Relaxed structures from a DFT study of interstitial Zn at the Al core of the 90° Shockley partial in AlAs (F-43m)

They can include metastable forms and reference structures, such as a clean host or a free molecule. Learned potentials proposed many of the starting structures, and made any amorphous part.

The defect in the dipole's cell (Al288As288Zn, charge +2), relaxed in r2SCAN:
577
Lattice="19.6482 -19.728 0.0167 22.0094 19.728 -0.0284 0 0 16.0645" pbc="T T T"
Al 22.713 -16.016 0.02
As 15.675 -13.559 0.01
As 22.623 -13.557 0.011
Al 18 -12.734 0.011
Al 24.902 -12.678 0.02
As 10.988 -10.27 0.023
As 17.976 -10.271 0.009
As 24.891 -10.236 0.01
Al 20.298 -9.449 0.009
Al 27.203 -9.449 0.005
As 20.342 -6.988 0.008
As 27.229 -6.998 0.008
Al 15.722 -6.158 0.001
Al 22.661 -6.159 0.007
Al 29.539 -6.218 0.027
Al 8.608 -6.145 0.018
As 29.606 -3.751 0.021
As 36.277 -3.801 -0.006
As 8.517 -3.681 0.018
As 15.86 -3.698 -0.001
As 22.798 -3.696 0.004
Al 3.813 -2.867 0.01
Al 18.224 -2.874 0.003
Al 25.122 -2.865 -0.004
As 3.466 -0.414 0.044
As 18.599 -0.432 0.001
As 35.47 2.829 0.01
As 21.204 2.876 0.001
As 14.409 3.013 0.001
Al 23.534 3.716 -0.003
Al 37.793 3.707 -0.015
Al 16.7 3.763 0.007
As 30.651 6.115 0.04
As 16.757 6.2 0.014
As 23.638 6.173 0.002
Al 12.162 6.992 -0.006
Al 19.057 7.005 0.006
Al 25.968 6.988 0.007
Al 32.987 6.968 0.004
As 12.155 9.425 -0.004
As 19.069 9.454 0.01
As 26 9.452 0.002
Al 14.459 10.218 0.035
Al 21.37 10.283 -0.001
Al 28.326 10.273 0.012
As 21.325 12.743 -0.007
As 28.297 12.742 -0.006
Al 16.721 13.48 0
Al 23.632 13.567 -0.011
Al 18.882 16.826 -0.023
Al 7.914 0.454 0.063
Al 30.636 3.632 0.101
As 14.43 12.661 0.078
Al 31.922 -3.023 0.233
Al 13.997 0.614 0.257
As 32.478 -0.615 0.746
Al 11.676 0.61 1.378
As 34.778 -0.621 1.749
As 12.267 -3.588 1.867
As 28.856 -0.477 1.945
Al 24.387 0.429 1.936
As 10.972 2.926 1.937
As 16.97 -16.846 2.011
Al 19.279 -16.014 2.017
As 19.167 -13.558 2.016
As 26.057 -13.516 2.001
Al 14.475 -12.765 2.02
Al 21.474 -12.732 2.018
As 14.475 -10.282 2.016
As 21.447 -10.275 2.014
As 28.336 -10.276 2.005
Al 16.811 -9.453 2.018
Al 30.651 -9.523 2.017
Al 9.827 -9.409 2.035
Al 23.751 -9.44 2.02
As 30.643 -7.092 2.021
As 16.859 -6.982 2.022
As 23.788 -6.986 2.015
As 9.842 -6.912 2.023
Al 19.197 -6.163 2.017
Al 26.099 -6.185 2.014
Al 12.193 -6.078 1.956
As 5.029 -3.675 2.025
As 19.338 -3.7 2.021
As 26.2 -3.724 2.005
Al 35.149 -3.053 2.019
Al 21.679 -2.86 2.007
Al 28.506 -2.936 2.021
Al 14.713 -2.824 1.987
As 22.037 -0.411 1.988
Al 4.631 0.429 2.048
Al 17.563 0.411 2.034
Al 39.322 0.431 1.961
As 4.216 2.872 2.001
As 17.773 2.87 2.014
As 24.7 2.878 1.996
Al 34.195 3.584 2.021
Al 20.079 3.708 2.013
Al 27.066 3.681 2.005
Al 6.468 3.771 1.985
Al 13.237 3.804 1.985
As 34.147 6.081 2.003
As 13.298 6.233 2.014
As 20.181 6.164 2.014
As 27.142 6.15 2.011
Al 8.706 7.017 1.972
Al 15.609 6.991 2.022
Al 22.491 7 2.011
As 15.613 9.431 2.037
As 29.514 9.446 2.021
As 22.522 9.461 2.009
Al 17.91 10.253 2.019
Al 24.839 10.287 2.009
As 17.868 12.705 2.018
As 24.809 12.753 2
Al 20.157 13.546 2.003
Al 27.128 13.586 2.005
As 20.038 16.005 1.986
Al 22.323 16.848 1.98
As 21.997 19.303 1.968
Al 32.934 -6.311 2.128
Al 7.351 -2.803 2.059
As 15.285 -0.427 2.062
Al 29.487 6.959 2.051
As 7.015 -0.349 2.172
As 31.765 2.781 2.156
As 32.891 -3.875 2.269
Al 31.084 0.41 2.481
As 11.807 -0.401 3.68
Al 11.195 -2.774 3.929
As 38.113 -0.428 3.909
Al 27.71 0.415 3.9
Al 35.734 0.414 3.884
As 20.431 -16.853 4.022
Al 22.725 -16.018 4.025
As 15.672 -13.568 4.022
As 22.621 -13.565 4.023
Al 17.997 -12.74 4.021
Al 24.915 -12.733 4.022
As 10.991 -10.279 4.035
As 17.977 -10.279 4.021
As 24.88 -10.286 4.022
Al 20.297 -9.454 4.021
Al 27.185 -9.497 4.018
Al 13.315 -9.409 4.015
As 27.186 -7.059 4.022
As 20.344 -6.994 4.02
As 13.34 -6.916 3.996
Al 29.501 -6.344 4.03
Al 22.659 -6.159 4.019
Al 15.701 -6.133 4.026
Al 8.68 -6.02 4.032
As 29.493 -3.925 4.012
As 36.282 -3.778 4.049
As 15.81 -3.664 4.034
As 22.791 -3.701 4.014
As 8.712 -3.498 4.034
Al 3.784 -2.879 4.02
Al 18.197 -2.858 4.025
Al 25.11 -2.878 4.009
As 3.434 -0.426 4.002
As 25.41 -0.423 3.979
Al 1.112 0.423 3.99
Al 14.103 0.396 4.027
Al 20.941 0.423 4.026
As 28.217 2.839 4.035
As 14.327 2.864 3.973
As 21.214 2.876 4.016
As 35.447 2.856 4.008
As 7.56 3.011 4.005
Al 16.63 3.691 4.011
Al 23.545 3.712 4.007
Al 37.787 3.699 3.985
Al 9.857 3.789 3.961
As 16.724 6.145 4.026
As 9.857 6.228 3.97
As 23.651 6.175 4.014
Al 12.154 7.019 4.015
Al 19.03 6.973 4.019
Al 25.98 7 4.016
Al 32.989 6.957 4.019
As 19.054 9.427 4.022
As 12.149 9.45 4.024
As 26.022 9.472 4.013
Al 21.356 10.266 4.017
Al 28.353 10.314 4.021
As 21.313 12.726 4.01
As 28.359 12.803 4.007
Al 16.721 13.494 4.035
Al 23.618 13.553 4.005
As 23.493 16.012 3.991
Al 18.878 16.847 3.984
As 18.601 -0.416 4.072
As 30.648 6.108 4.083
Al 14.465 10.206 4.052
As 14.447 12.639 4.094
Al 30.624 3.626 4.152
Al 31.704 -3.05 4.273
Al 8.032 0.612 4.262
As 31.192 -0.63 4.806
Al 10.36 0.599 5.361
As 28.882 -0.622 5.782
As 34.808 -0.486 5.926
Al 39.286 0.418 5.929
As 10.978 2.923 5.946
As 16.947 -16.856 6.022
Al 19.263 -16.023 6.026
As 19.156 -13.565 6.031
As 26.055 -13.521 6.043
Al 14.509 -12.726 6.031
Al 21.466 -12.739 6.029
As 14.49 -10.254 6.02
As 21.438 -10.282 6.031
As 28.337 -10.285 6.028
Al 23.742 -9.452 6.025
Al 9.828 -9.411 6.041
Al 16.824 -9.444 6.027
As 16.87 -6.981 6.021
As 23.773 -7.001 6.028
As 9.84 -6.915 6.036
Al 19.206 -6.164 6.027
Al 26.083 -6.215 6.029
Al 12.188 -6.074 6.022
As 26.16 -3.764 6.025
As 4.999 -3.709 6.019
As 19.347 -3.705 6.021
As 12.251 -3.578 6.022
Al 28.469 -3.042 6.009
Al 35.125 -2.951 6.039
Al 21.686 -2.864 6.024
Al 7.309 -2.825 6.016
As 22.052 -0.418 6.027
Al 4.456 0.417 6.045
Al 24.369 0.441 6.006
As 4.199 2.876 6.021
As 17.747 2.866 6.025
As 24.685 2.888 6.022
Al 13.262 3.733 5.978
Al 20.069 3.697 6.02
Al 27.037 3.705 6.021
Al 6.46 3.764 6.021
As 13.291 6.176 6.007
As 20.173 6.156 6.027
As 27.134 6.167 6.03
As 34.194 6.159 6.026
Al 8.709 7.001 5.989
Al 15.597 6.972 6.033
Al 22.488 6.988 6.021
As 22.517 9.449 6.023
As 29.51 9.461 6.036
Al 17.908 10.234 6.03
Al 24.834 10.272 6.02
As 17.874 12.683 6.03
As 24.797 12.734 6.011
Al 20.155 13.547 6.016
Al 27.114 13.561 6.007
As 20.032 16.01 5.996
Al 22.318 16.851 5.995
As 21.988 19.309 5.958
Al 30.646 -9.509 6.051
As 30.641 -7.072 6.059
Al 32.942 -6.306 6.114
Al 14.673 -2.818 6.061
As 6.732 -0.423 6.075
As 15.039 -0.372 6.148
Al 17.423 0.418 6.062
Al 34.272 3.694 6.052
Al 29.476 6.981 6.066
As 15.607 9.415 6.057
As 32.908 -3.866 6.2
As 31.943 2.831 6.175
Al 32.596 0.452 6.491
As 10.194 -0.423 7.683
Al 10.834 -2.817 7.933
Al 27.95 0.42 7.917
Al 35.96 0.394 7.887
Al 9.823 3.756 7.917
As 20.415 -16.855 8.036
Al 22.705 -16.013 8.032
As 15.675 -13.559 8.042
As 22.619 -13.556 8.038
Al 18 -12.734 8.042
Al 24.903 -12.687 8.027
As 17.975 -10.271 8.04
As 24.891 -10.243 8.034
Al 27.203 -9.454 8.028
Al 13.324 -9.436 8.033
Al 20.297 -9.449 8.039
As 13.369 -6.958 8.007
As 20.341 -6.987 8.04
As 27.228 -7.002 8.038
Al 15.722 -6.16 8.033
Al 22.66 -6.158 8.038
Al 8.606 -6.141 8.044
As 36.275 -3.804 8.027
As 8.511 -3.677 8.039
As 15.862 -3.7 8.026
As 22.797 -3.695 8.035
Al 3.798 -2.874 8.033
Al 18.227 -2.874 8.034
Al 25.121 -2.864 8.027
As 18.607 -0.431 8.023
As 25.569 -0.419 7.956
As 38.263 -0.439 7.973
Al 1.066 0.417 8.029
Al 7.891 0.411 8.028
Al 20.925 0.425 8.015
As 35.469 2.828 8.042
As 7.585 2.876 8.015
As 21.204 2.877 8.03
As 28.247 2.86 8.007
As 14.402 3.024 8.024
Al 23.535 3.716 8.028
Al 37.792 3.707 8.017
Al 16.706 3.764 8.039
As 9.851 6.192 7.999
As 16.753 6.199 8.045
As 23.638 6.173 8.034
Al 12.157 6.974 8.013
Al 19.055 7.002 8.038
Al 25.968 6.987 8.039
Al 32.988 6.968 8.036
As 12.152 9.409 8.03
As 19.064 9.451 8.042
As 25.999 9.451 8.034
Al 21.366 10.279 8.031
Al 28.326 10.272 8.044
As 21.319 12.737 8.026
As 28.296 12.74 8.025
Al 16.718 13.476 8.032
Al 23.625 13.56 8.02
As 23.502 16.019 8.006
Al 18.88 16.824 8.009
As 10.989 -10.269 8.053
Al 29.538 -6.219 8.058
As 29.606 -3.753 8.053
As 3.399 -0.428 8.067
Al 30.637 3.632 8.133
As 30.652 6.115 8.072
Al 14.455 10.21 8.065
As 14.427 12.655 8.111
Al 14.148 0.616 8.237
Al 31.922 -3.024 8.266
As 32.478 -0.615 8.778
Al 11.798 0.561 9.223
As 34.779 -0.622 9.783
As 12.263 -3.584 9.89
As 16.969 -16.846 10.044
Al 19.277 -16.013 10.047
As 19.166 -13.557 10.048
As 26.046 -13.505 10.023
Al 21.473 -12.731 10.046
As 14.475 -10.281 10.046
As 21.447 -10.274 10.045
As 28.333 -10.274 10.033
Al 30.65 -9.525 10.046
Al 23.751 -9.442 10.045
As 23.788 -6.988 10.044
As 9.842 -6.913 10.049
Al 19.198 -6.164 10.049
Al 26.098 -6.185 10.042
Al 12.195 -6.082 9.985
As 26.199 -3.723 10.036
Al 21.681 -2.86 10.039
Al 14.723 -2.843 10.019
As 28.855 -0.477 9.977
As 22.036 -0.41 10.022
Al 4.556 0.434 10.044
Al 24.387 0.429 9.969
Al 39.313 0.43 10
As 4.195 2.879 10.024
As 10.936 2.923 9.96
As 17.779 2.871 10.045
As 24.701 2.878 10.027
Al 20.087 3.71 10.044
Al 27.066 3.681 10.037
Al 6.438 3.787 9.982
Al 13.272 3.769 10.04
As 34.147 6.081 10.035
As 13.277 6.202 10.047
As 20.182 6.165 10.046
As 27.143 6.15 10.043
Al 8.695 7.02 9.988
Al 22.493 7 10.044
As 22.521 9.461 10.042
Al 24.839 10.286 10.04
As 24.806 12.751 10.032
Al 20.153 13.541 10.035
Al 27.125 13.582 10.033
As 20.033 16.001 10.02
Al 22.318 16.846 10.013
As 21.985 19.301 10.014
Al 14.475 -12.765 10.052
Al 16.812 -9.453 10.05
Al 9.828 -9.411 10.065
As 30.642 -7.094 10.052
As 16.859 -6.982 10.054
As 5.018 -3.677 10.053
As 19.339 -3.7 10.053
Al 35.149 -3.054 10.052
Al 28.506 -2.935 10.052
Al 7.34 -2.82 10.074
As 6.932 -0.364 10.135
As 15.325 -0.442 10.093
Al 17.602 0.411 10.066
Al 34.195 3.584 10.053
Al 15.599 6.975 10.053
Al 29.487 6.959 10.083
As 15.604 9.417 10.069
As 29.514 9.446 10.053
Al 17.904 10.244 10.051
As 17.863 12.698 10.051
Al 32.933 -6.313 10.159
As 31.766 2.781 10.188
As 32.891 -3.877 10.301
Al 31.084 0.41 10.512
Zn 9.994 0.885 11.136
As 11.935 -0.486 11.766
As 38.112 -0.427 11.95
Al 27.71 0.415 11.933
Al 35.734 0.415 11.919
Al 27.182 -9.491 12.046
Al 13.316 -9.412 12.047
As 13.341 -6.917 12.026
As 29.493 -3.923 12.043
As 22.792 -3.702 12.046
Al 11.18 -2.864 11.974
Al 25.11 -2.879 12.041
As 3.444 -0.418 12.046
As 25.41 -0.423 12.012
Al 1.113 0.424 12.03
As 14.348 2.878 12.031
As 21.218 2.877 12.049
As 35.448 2.857 12.041
Al 16.661 3.702 12.05
Al 23.548 3.712 12.04
Al 37.789 3.699 12.018
Al 9.813 3.858 12.023
As 23.652 6.175 12.046
As 9.849 6.273 12.006
Al 25.981 7 12.048
As 26.022 9.473 12.045
Al 21.357 10.269 12.049
As 21.315 12.728 12.043
As 28.356 12.804 12.038
Al 23.62 13.556 12.037
As 23.496 16.016 12.023
Al 18.878 16.847 12.018
As 20.429 -16.852 12.055
Al 22.719 -16.011 12.058
As 15.674 -13.568 12.055
As 22.618 -13.56 12.056
Al 17.999 -12.741 12.055
Al 24.908 -12.725 12.052
As 10.991 -10.279 12.066
As 17.978 -10.279 12.054
As 24.878 -10.28 12.052
Al 20.299 -9.455 12.053
As 27.185 -7.054 12.051
As 20.345 -6.995 12.052
Al 29.5 -6.342 12.06
Al 22.66 -6.161 12.05
Al 15.704 -6.136 12.06
Al 8.68 -6.039 12.061
As 36.282 -3.778 12.082
As 15.815 -3.664 12.071
As 8.702 -3.505 12.056
Al 3.787 -2.874 12.053
Al 18.205 -2.858 12.059
As 18.601 -0.415 12.12
Al 14.223 0.428 12.071
Al 20.944 0.424 12.064
As 28.217 2.839 12.067
As 7.501 3.107 12.053
As 30.648 6.108 12.115
As 16.725 6.152 12.059
Al 12.161 7.025 12.051
Al 19.034 6.977 12.052
Al 32.99 6.956 12.051
As 19.054 9.43 12.054
As 12.149 9.454 12.054
Al 14.466 10.207 12.084
Al 28.353 10.312 12.054
As 14.447 12.639 12.126
Al 16.721 13.494 12.067
Al 7.809 0.702 12.205
Al 30.624 3.626 12.184
Al 31.703 -3.049 12.304
As 31.192 -0.629 12.837
Al 10.612 0.589 13.614
As 28.882 -0.622 13.814
Al 28.469 -3.042 14.041
As 34.806 -0.485 13.959
Al 24.369 0.44 14.04
Al 39.295 0.42 13.966
As 10.966 2.972 13.982
Al 13.285 3.745 14.044
As 13.289 6.186 14.045
Al 8.701 7.03 14.038
As 24.804 12.743 14.043
Al 20.158 13.55 14.049
Al 27.123 13.571 14.043
As 20.037 16.013 14.029
Al 22.324 16.855 14.03
As 22.002 19.313 14.002
As 16.951 -16.854 14.056
Al 19.268 -16.023 14.063
As 19.159 -13.565 14.066
As 26.046 -13.484 14.086
Al 14.51 -12.726 14.063
Al 21.468 -12.739 14.068
As 14.491 -10.255 14.052
As 21.439 -10.282 14.065
As 28.335 -10.263 14.059
Al 23.743 -9.452 14.06
Al 30.648 -9.5 14.083
Al 9.828 -9.415 14.074
Al 16.825 -9.445 14.06
As 30.642 -7.065 14.089
As 16.872 -6.981 14.055
As 23.773 -7.001 14.061
As 9.84 -6.917 14.07
Al 32.944 -6.302 14.146
Al 19.208 -6.165 14.06
Al 26.084 -6.214 14.062
Al 12.193 -6.092 14.059
As 26.16 -3.764 14.058
As 5.014 -3.692 14.053
As 19.349 -3.706 14.057
As 12.262 -3.595 14.064
Al 21.688 -2.866 14.057
Al 35.125 -2.949 14.071
Al 7.335 -2.837 14.055
Al 14.685 -2.811 14.097
As 6.821 -0.4 14.122
As 22.052 -0.419 14.064
Al 4.5 0.433 14.071
Al 17.413 0.419 14.113
As 4.197 2.885 14.058
As 17.757 2.865 14.063
As 24.685 2.888 14.055
Al 20.077 3.699 14.055
Al 27.037 3.704 14.053
Al 34.272 3.695 14.084
Al 6.435 3.813 14.109
As 20.176 6.159 14.059
As 27.134 6.167 14.063
As 34.195 6.159 14.058
Al 15.601 6.975 14.072
Al 22.491 6.992 14.054
Al 29.475 6.98 14.099
As 15.608 9.417 14.09
As 22.521 9.454 14.055
As 29.509 9.461 14.068
Al 17.91 10.236 14.064
Al 24.838 10.278 14.053
As 17.876 12.685 14.063
As 32.909 -3.863 14.232
As 15.016 -0.36 14.228
As 31.943 2.831 14.207
Al 32.595 0.453 14.523
As 10.187 -0.445 15.776
Al 27.951 0.419 15.95
Al 35.96 0.396 15.919
As 13.371 -6.963 16.046
Al 10.848 -2.846 15.98
As 25.57 -0.42 15.988
As 38.263 -0.438 16.004
As 28.246 2.859 16.04
Al 9.868 3.788 16.03
As 9.853 6.221 16.027
As 23.514 16.028 16.038
As 20.424 -16.855 16.072
Al 13.324 -9.439 16.066
Al 1.11 0.42 16.062
Al 20.918 0.425 16.05
As 7.613 2.91 16.056
